Simulation summary

According to r2SCAN+rVV10 and r2SCAN, 1T-HfS2 has a frequency ω of the strongest infrared-active mode of 158 cm⁻¹, a highest infrared intensity among the vibrational modes of 1744 km/mol, a total IR intensity of 1822 km/mol and a maximum polar LO phonon wavenumber of 329 cm⁻¹.
According to r2SCAN, Cu2InAlS4 (#82) has a frequency ω of the strongest infrared-active mode of 425 cm⁻¹, a highest infrared intensity among the vibrational modes of 834 km/mol, a total IR intensity of 2240 km/mol and a maximum polar LO phonon wavenumber of 450 cm⁻¹.
According to r2SCAN, BiSc2TaO8 (#65) has a frequency ω of the strongest infrared-active mode of 323 cm⁻¹, a highest infrared intensity among the vibrational modes of 5341 km/mol, a total IR intensity of 15858 km/mol and a maximum polar LO phonon wavenumber of 747 cm⁻¹.
At the r2SCAN level, KNaSmNbO5 (#129) shows a frequency ω of the strongest infrared-active mode of 359 cm⁻¹, a highest infrared intensity among the vibrational modes of 1671 km/mol, a total IR intensity of 5922 km/mol and a maximum polar LO phonon wavenumber of 845 cm⁻¹.
According to r2SCAN, NaSr3TaO6 (#167) has a frequency ω of the strongest infrared-active mode of 300 cm⁻¹, a highest infrared intensity among the vibrational modes of 1888 km/mol, a total IR intensity of 8757 km/mol and a maximum polar LO phonon wavenumber of 644 cm⁻¹.
At the r2SCAN+rVV10 and r2SCAN level, Ba2ScGaS5 (#36) shows a frequency ω of the strongest infrared-active mode of 229 cm⁻¹, a highest infrared intensity among the vibrational modes of 731 km/mol, a total IR intensity of 3884 km/mol and a maximum polar LO phonon wavenumber of 397 cm⁻¹.
At the r2SCAN+rVV10 and r2SCAN level, AgAu3S2 (R-3m) shows a frequency ω of the strongest infrared-active mode of 341 cm⁻¹, a highest infrared intensity among the vibrational modes of 120 km/mol, a total IR intensity of 193 km/mol and a maximum polar LO phonon wavenumber of 395 cm⁻¹.
At the r2SCAN+U+rVV10 and HSE06 level, V6O5F19 (#8) shows a frequency ω of the strongest infrared-active mode of 728 cm⁻¹, a highest infrared intensity among the vibrational modes of 4061 km/mol, a total IR intensity of 17280 km/mol and a maximum polar LO phonon wavenumber of 1086 cm⁻¹.
According to r2SCAN+U and HSE06, SrMn(AsO4)2 (C2/m) has a frequency ω of the strongest infrared-active mode of 713 cm⁻¹, a highest infrared intensity among the vibrational modes of 2552 km/mol, a total IR intensity of 9730 km/mol and a maximum polar LO phonon wavenumber of 937 cm⁻¹.
At the r2SCAN level, Li2B2Se5 (#15) shows a frequency ω of the strongest infrared-active mode of 624 cm⁻¹, a highest infrared intensity among the vibrational modes of 429 km/mol, a total IR intensity of 3016 km/mol and a maximum polar LO phonon wavenumber of 642 cm⁻¹.
At the r2SCAN+U and HSE06 level, RbCrV2O7 (P2/c) shows a frequency ω of the strongest infrared-active mode of 481 cm⁻¹, a highest infrared intensity among the vibrational modes of 1924 km/mol, a total IR intensity of 9006 km/mol and a maximum polar LO phonon wavenumber of 1045 cm⁻¹.
At the r2SCAN level, Cd3BeS4 (#215) shows a frequency ω of the strongest infrared-active mode of 454 cm⁻¹, a highest infrared intensity among the vibrational modes of 1820 km/mol, a total IR intensity of 3094 km/mol and a maximum polar LO phonon wavenumber of 492 cm⁻¹.
At the r2SCAN level, YCuO3 (#57) shows a frequency ω of the strongest infrared-active mode of 613 cm⁻¹, a highest infrared intensity among the vibrational modes of 937 km/mol, a total IR intensity of 2975 km/mol and a maximum polar LO phonon wavenumber of 711 cm⁻¹.
According to r2SCAN, m-ZrO2 has a frequency ω of the strongest infrared-active mode of 310 cm⁻¹, a highest infrared intensity among the vibrational modes of 813 km/mol, a total IR intensity of 3783 km/mol and a maximum polar LO phonon wavenumber of 806 cm⁻¹. In experiments on ZrO2 (fluorite, Fm-3m), the zone-centre LO phonon is 680 cm⁻¹.
At the r2SCAN+U and HSE06 level, LaMnGeO5 (#2) shows a frequency ω of the strongest infrared-active mode of 605 cm⁻¹, a highest infrared intensity among the vibrational modes of 1324 km/mol, a total IR intensity of 6417 km/mol and a maximum polar LO phonon wavenumber of 815 cm⁻¹.
At the r2SCAN level, RbC4O2N2H3S (#12) shows a frequency ω of the strongest infrared-active mode of 3074 cm⁻¹, a highest infrared intensity among the vibrational modes of 4930 km/mol, a total IR intensity of 12239 km/mol and a maximum polar LO phonon wavenumber of 3222 cm⁻¹.
At the r2SCAN+U+rVV10 and HSE06 level, CoSb2S2O4F12 (#2) shows a frequency ω of the strongest infrared-active mode of 1313 cm⁻¹, a highest infrared intensity among the vibrational modes of 713 km/mol, a total IR intensity of 4546 km/mol and a maximum polar LO phonon wavenumber of 1334 cm⁻¹.
At the r2SCAN+rVV10 and r2SCAN level, Zn(H2PO2)2 (#51) shows a frequency ω of the strongest infrared-active mode of 1115 cm⁻¹, a highest infrared intensity among the vibrational modes of 923 km/mol, a total IR intensity of 4426 km/mol and a maximum polar LO phonon wavenumber of 2459 cm⁻¹.
According to r2SCAN+U and HSE06, YMn3(BO3)4 (#146) has a frequency ω of the strongest infrared-active mode of 1170 cm⁻¹, a highest infrared intensity among the vibrational modes of 7571 km/mol, a total IR intensity of 22119 km/mol and a maximum polar LO phonon wavenumber of 1457 cm⁻¹.
According to r2SCAN, CdAl4As4Se (#160) has a frequency ω of the strongest infrared-active mode of 352 cm⁻¹, a highest infrared intensity among the vibrational modes of 1890 km/mol, a total IR intensity of 3205 km/mol and a maximum polar LO phonon wavenumber of 398 cm⁻¹.
At the r2SCAN+U and HSE06 level, Fe(TeO3)F (#14) shows a frequency ω of the strongest infrared-active mode of 583 cm⁻¹, a highest infrared intensity among the vibrational modes of 1108 km/mol, a total IR intensity of 5113 km/mol and a maximum polar LO phonon wavenumber of 794 cm⁻¹.
According to r2SCAN+U+rVV10 and HSE06, CsTi(C2O4)2·5H2O (P21/m) has a frequency ω of the strongest infrared-active mode of 3284 cm⁻¹, a highest infrared intensity among the vibrational modes of 4421 km/mol, a total IR intensity of 31030 km/mol and a maximum polar LO phonon wavenumber of 3642 cm⁻¹.
According to r2SCAN+rVV10 and r2SCAN, W2MoS6 (#156) has a frequency ω of the strongest infrared-active mode of 385 cm⁻¹, a highest infrared intensity among the vibrational modes of 38.5 km/mol, a total IR intensity of 58.4 km/mol and a maximum polar LO phonon wavenumber of 473 cm⁻¹.
According to r2SCAN+U and HSE06, ZnMnIrO6 (#163) has a frequency ω of the strongest infrared-active mode of 469 cm⁻¹, a highest infrared intensity among the vibrational modes of 8295 km/mol, a total IR intensity of 12226 km/mol and a maximum polar LO phonon wavenumber of 706 cm⁻¹.
According to r2SCAN, Nd2TiO5 (Pnma) has a frequency ω of the strongest infrared-active mode of 270 cm⁻¹, a highest infrared intensity among the vibrational modes of 1736 km/mol, a total IR intensity of 8410 km/mol and a maximum polar LO phonon wavenumber of 868 cm⁻¹.
According to r2SCAN+rVV10 and r2SCAN, RbCaBr3 (#62) has a frequency ω of the strongest infrared-active mode of 196 cm⁻¹, a highest infrared intensity among the vibrational modes of 176 km/mol, a total IR intensity of 648 km/mol and a maximum polar LO phonon wavenumber of 249 cm⁻¹.
According to r2SCAN, anticotunnite Li2S has a frequency ω of the strongest infrared-active mode of 206 cm⁻¹, a highest infrared intensity among the vibrational modes of 333 km/mol, a total IR intensity of 1311 km/mol and a maximum polar LO phonon wavenumber of 499 cm⁻¹.
According to r2SCAN+U and HSE06, BaCaCrF7 (#13) has a frequency ω of the strongest infrared-active mode of 530 cm⁻¹, a highest infrared intensity among the vibrational modes of 251 km/mol, a total IR intensity of 2654 km/mol and a maximum polar LO phonon wavenumber of 625 cm⁻¹.
At the r2SCAN level, SmMg2H7 (#92) shows a frequency ω of the strongest infrared-active mode of 564 cm⁻¹, a highest infrared intensity among the vibrational modes of 6386 km/mol, a total IR intensity of 26784 km/mol and a maximum polar LO phonon wavenumber of 1372 cm⁻¹.
At the r2SCAN level, clinopyroxene CaMgGe2O6 shows a frequency ω of the strongest infrared-active mode of 779 cm⁻¹, a highest infrared intensity among the vibrational modes of 851 km/mol, a total IR intensity of 5885 km/mol and a maximum polar LO phonon wavenumber of 886 cm⁻¹.
According to r2SCAN+rVV10 and r2SCAN, Bi2Se3 (#11) has a frequency ω of the strongest infrared-active mode of 77 cm⁻¹, a highest infrared intensity among the vibrational modes of 930 km/mol, a total IR intensity of 2238 km/mol and a maximum polar LO phonon wavenumber of 187 cm⁻¹.
At the r2SCAN level, orthorhombic ZnGeN2 (Pna21) shows a frequency ω of the strongest infrared-active mode of 606 cm⁻¹, a highest infrared intensity among the vibrational modes of 579 km/mol, a total IR intensity of 3468 km/mol and a maximum polar LO phonon wavenumber of 822 cm⁻¹.